Computed values

AlRu4Ta2Ti(11-20) (space group R-3m, no. 166), slab thickness = 8.7 Å
functional: r²SCAN
calculated E_gap: 0.00 eV